DFT results

Formula, Symmetry, Theory, Atomic volume [Å³/atom]
hexagonal CuIn2IrMg4, P-6m2, r2SCAN+rVV10, 19.1
tetragonal C3HfN3Ti5, P4mm, DFT-LDA, 9.8
RbK3Zn2Se4, Cm, r2SCAN+D3(BJ), 29.3
rhombohedral C5MoSi3W, R3m, SG4, 11.2